Simulation summary

We ran PBEsol on a neutral vacancy on the Ta sublattice (V_{Ta}) in NiSiTa (space group P-62m, no. 189) (27-atom supercell, referenced to the pure elements) and found that its formation energy E_f is 1.53 eV.